Relaxed structures from a DFT study of Cd on Ge's site in GeO2 (P42/mnm)

They can include metastable forms and reference structures, such as a clean host or a free molecule. Learned potentials proposed many of the starting structures, and made any amorphous part.

A periodic cell (CdGe47O96, charge -2), relaxed in r2SCAN:
144
Lattice="0 8.8232 8.6103 8.8232 0 -8.6103 0 8.8232 -8.6103" pbc="T T T"
O 7.473 7.474 -14.35
Ge 6.61 6.624 -12.916
O 5.273 7.962 -12.898
O 7.966 9.657 -12.901
O 7.476 7.472 -11.485
Ge 4.411 8.823 -11.479
O 5.751 10.163 -11.475
O 7.452 11.864 -11.469
O 7.966 5.268 -10.091
Ge 6.617 6.618 -10.053
O 5.262 7.972 -10.054
O 3.56 9.675 -10.054
O 7.978 9.692 -10.049
Ge 6.622 11.034 -10.048
O 5.28 12.39 -10.049
O 7.966 14.091 -9.999
O 7.452 3.04 -8.62
Ge 4.408 4.423 -8.613
O 5.692 5.81 -8.645
O 3.06 7.473 -8.614
O 7.425 7.543 -8.646
Ge 0.011 8.82 -8.613
Ge 4.411 8.823 -8.612
Ge 8.812 8.826 -8.613
O 1.398 10.104 -8.645
O 5.762 10.174 -8.614
O 3.131 11.837 -8.645
O 7.47 11.882 -8.599
Ge 4.414 13.224 -8.613
O 5.763 14.582 -8.604
O 7.476 16.295 -8.604
O 7.891 5.344 -7.414
O 7.966 0.834 -7.188
Ge 6.587 2.176 -7.175
O 5.245 3.555 -7.188
O 3.551 5.273 -7.169
Ge 2.208 6.62 -7.174
Ge 6.631 6.604 -7.204
O 0.861 7.963 -7.169
O 5.266 7.968 -7.172
O 3.556 9.679 -7.172
O 7.961 9.684 -7.169
Ge 2.191 11.043 -7.204
Ge 6.615 11.027 -7.174
O 5.271 12.373 -7.169
O 7.966 14.092 -7.164
Ge 6.61 15.448 -7.173
O 5.697 1.286 -5.739
O 7.336 2.924 -5.739
O 3.062 3.062 -5.739
Ge 4.428 4.417 -5.739
O 1.35 5.763 -5.739
O 5.779 5.753 -5.739
O 3.062 7.474 -5.739
O 7.482 7.456 -5.739
Ge 0.005 8.84 -5.739
Ge 4.411 8.823 -5.739
Ge 8.818 8.807 -5.739
O 1.341 10.191 -5.739
O 5.761 10.173 -5.739
O 3.044 11.894 -5.739
O 7.472 11.884 -5.739
Ge 4.395 13.23 -5.739
O 5.76 14.585 -5.739
O 3.549 0.862 -4.288
Ge 2.212 2.199 -4.306
Ge 6.587 2.176 -4.304
O 5.245 3.555 -4.291
O 3.551 5.273 -4.31
Ge 2.208 6.62 -4.305
Ge 6.631 6.604 -4.275
O 0.861 7.963 -4.31
O 5.266 7.968 -4.307
O 3.556 9.679 -4.307
O 7.961 9.684 -4.31
Ge 2.191 11.043 -4.275
Ge 6.615 11.027 -4.305
O 5.271 12.373 -4.31
O 3.578 14.092 -4.291
O 7.966 14.092 -4.315
O 7.89 5.344 -4.065
O 0.932 12.303 -4.065
O 3.06 3.065 -2.875
Ge 0 4.412 -2.886
Ge 4.408 4.423 -2.866
O 1.353 5.765 -2.88
O 3.06 7.473 -2.865
Ge 0.011 8.82 -2.866
Ge 4.411 8.823 -2.867
Ge 8.812 8.826 -2.866
O 5.762 10.174 -2.865
O 7.47 11.882 -2.88
Ge 4.414 13.224 -2.866
O 1.371 14.606 -2.859
O 5.763 14.582 -2.875
O 3.071 16.307 -2.864
O 5.692 5.81 -2.833
O 7.425 7.543 -2.833
O 1.398 10.104 -2.834
O 3.131 11.837 -2.833
Ge 0 13.235 -2.842
O 0.856 3.555 -1.48
Ge 2.206 2.205 -1.443
O 3.543 5.257 -1.43
Ge 2.201 6.613 -1.431
Ge 6.617 6.618 -1.426
O 0.845 7.955 -1.43
O 5.262 7.972 -1.425
O 3.56 9.675 -1.425
O 7.978 9.692 -1.43
Ge 2.206 11.029 -1.426
Ge 6.622 11.034 -1.431
O 0.856 12.379 -1.388
O 5.28 12.39 -1.43
O 3.543 14.08 -1.439
Ge 2.201 15.436 -1.438
O 0.845 16.778 -1.439
Ge 0 4.412 -0.026
O 1.371 5.783 -0.01
O 3.071 7.484 -0.004
Ge 4.411 8.823 0
O 1.346 10.175 0.006
O 5.751 10.163 -0.004
O 3.06 11.888 0.006
Ge 0 13.235 0.018
O 1.353 14.588 0.012
O 0.932 3.48 1.197
O 3.578 5.268 1.422
Ge 2.236 6.648 1.435
O 0.856 7.99 1.422
O 5.273 7.962 1.419
O 3.549 9.685 1.419
Ge 2.212 11.023 1.437
O 0.856 12.378 1.447
Cd -0.001 4.412 2.871
O 1.487 5.899 2.871
O 3.126 7.538 2.871
Ge 4.411 8.823 2.871
O 1.35 10.172 2.871
Ge 0 13.235 2.871
Ge 2.236 6.648 4.306
O 0.856 7.99 4.319
O 0.856 12.378 4.295
O 1.346 10.175 5.736
